r²SCAN+rVV10 gives CaIn2O4 (Fd-3m) a density-of-states mass of the electrons of 0.32 mₑ, a density-of-states mass of the holes of 9.42 mₑ, an electrons' least distance to the next band, among the states near their edge of 3.43 eV, an electron mass in the lightest direction of 0.32 mₑ, an electron mass in the heaviest direction of 0.32 mₑ and a distance from the electrons' edge to the other spin's of 0.00 eV.
r²SCAN+rVV10 predicts that ordered SrZr0.75Ti0.25O3 (P-1) has a density-of-states mass of the electrons of 1.74 mₑ, a density-of-states mass of the holes of 6.65 mₑ, an electrons' least distance to the next band, among the states near their edge of 0.25 eV, an electron mass in the lightest direction of 0.56 mₑ, a distance from the electrons' edge to the other spin's of 0.00 eV and an electrons' distance to the next band at their edge of 0.34 eV.
r²SCAN+rVV10 gives Mg2CdSe3 (Cc) a density-of-states mass of the electrons of 0.20 mₑ, a density-of-states mass of the holes of 2.95 mₑ, an electrons' least distance to the next band, among the states near their edge of 1.39 eV, an electron mass in the lightest direction of 0.20 mₑ, an electron mass in the heaviest direction of 0.20 mₑ and a distance from the electrons' edge to the other spin's of 0.00 eV.
As measured, ZnS (hexagonal (C6v)) has an electron mass of 0.28 m_e (single crystal). r²SCAN+rVV10 predicts that 8H-ZnS has a density-of-states mass of the electrons of 0.20 mₑ, a density-of-states mass of the holes of 1.84 mₑ, an electrons' least distance to the next band, among the states near their edge of 0.44 eV, an electron mass in the lightest direction of 0.20 mₑ, an electron mass in the heaviest direction of 0.21 mₑ and a distance from the electrons' edge to the other spin's of 0.00 eV.
r²SCAN+U+rVV10, without spin-orbit coupling, at 300 K predicts that orthorhombic BiCrO3 has a density-of-states mass of the electrons of 0.69 mₑ and a density-of-states mass of the holes of 1.69 mₑ.
r²SCAN+rVV10 predicts that zincblende BePo has a density-of-states mass of the electrons of 0.90 mₑ, a density-of-states mass of the holes of 1.20 mₑ, an electrons' least distance to the next band, among the states near their edge of 0.90 eV, an electron mass in the lightest direction of 0.36 mₑ, an electron mass in the heaviest direction of 0.36 mₑ and a distance from the electrons' edge to the other spin's of 0.00 eV.
DFT (r2SCAN) predicts that CaTi2SnO6 (Amm2) has a density-of-states mass of the electrons of 2.65 mₑ, a density-of-states mass of the holes of 2.20 mₑ, an electrons' least distance to the next band, among the states near their edge of 1.04 eV, an electron mass in the lightest direction of 0.99 mₑ, an electron mass in the heaviest direction of 30.38 mₑ and a distance from the electrons' edge to the other spin's of 0.00 eV.
r²SCAN+U, without spin-orbit coupling, at 300 K gives Sc2MoO6 (P321) a density-of-states mass of the electrons of 1.98 mₑ and a density-of-states mass of the holes of 11.74 mₑ.
r²SCAN+rVV10 predicts that Bi3ScS6 (R-3) has a density-of-states mass of the electrons of 0.85 mₑ, a density-of-states mass of the holes of 5.04 mₑ, an electrons' least distance to the next band, among the states near their edge of 0.26 eV, an electron mass in the lightest direction of 0.54 mₑ, an electron mass in the heaviest direction of 0.63 mₑ and a distance from the electrons' edge to the other spin's of 0.00 eV.
r²SCAN+rVV10 gives AgMo2SbO8 (C2/m) a density-of-states mass of the electrons of 8.46 mₑ, a density-of-states mass of the holes of 2.50 mₑ, an electrons' least distance to the next band, among the states near their edge of 0.10 eV, an electron mass in the lightest direction of 3.86 mₑ, an electron mass in the heaviest direction of 9.92 mₑ and a distance from the electrons' edge to the other spin's of 0.00 eV.
r²SCAN+rVV10, without spin-orbit coupling, at 300 K gives ordered Mg0.5Zn0.5Se (P-4m2) a density-of-states mass of the electrons of 0.17 mₑ and a density-of-states mass of the holes of 2.63 mₑ.
DFT (r2SCAN) gives Sr3In2O6 (I4/mmm) a density-of-states mass of the electrons of 0.36 mₑ, a density-of-states mass of the holes of 2.01 mₑ, an electrons' least distance to the next band, among the states near their edge of 1.95 eV, an electron mass in the lightest direction of 0.29 mₑ, an electron mass in the heaviest direction of 0.67 mₑ and a distance from the electrons' edge to the other spin's of 0.00 eV.
r²SCAN, without spin-orbit coupling, at 300 K gives Bi2Zr4O11 (C2/c) a density-of-states mass of the electrons of 0.83 mₑ and a density-of-states mass of the holes of 6.00 mₑ.
DFT (r2SCAN) predicts that Cd4BeTe5 (I-4) has a density-of-states mass of the electrons of 0.12 mₑ, a density-of-states mass of the holes of 1.58 mₑ, an electrons' least distance to the next band, among the states near their edge of 2.03 eV, an electron mass in the lightest direction of 0.13 mₑ, an electron mass in the heaviest direction of 0.13 mₑ and a distance from the electrons' edge to the other spin's of 0.00 eV.
DFT (r2SCAN) predicts that Mg4HgS5 (I-4) has a density-of-states mass of the electrons of 0.32 mₑ, a density-of-states mass of the holes of 5.31 mₑ, an electrons' least distance to the next band, among the states near their edge of 2.50 eV, an electron mass in the lightest direction of 0.33 mₑ, an electron mass in the heaviest direction of 0.34 mₑ and a distance from the electrons' edge to the other spin's of 0.00 eV.
r²SCAN+rVV10, without spin-orbit coupling, at 300 K gives RbNd2CuS4 (Cmcm) a density-of-states mass of the electrons of 0.83 mₑ and a density-of-states mass of the holes of 1.79 mₑ.